rhombohedral molybdenum diboride, +1.5% biaxial strain in the (0001) plane | PBEsol | density of states within about 0.2 eV of the Fermi level: 0.309 states/eV per atom | Drude plasma energy (mean over directions): 6.066 eV | Drude plasma energy (in the basal plane): 5.417 eV | Drude plasma energy (along c): 7.189 eV | resistivity times mean free path, ρλ (mean over directions): 9.135 10⁻¹⁶ Ω m² | resistivity times mean free path, ρλ (in the basal plane): 10.71 10⁻¹⁶ Ω m²
δ-Pd2Al3 | LDA | density of states within about 0.2 eV of the Fermi level: 0.226 states/eV per atom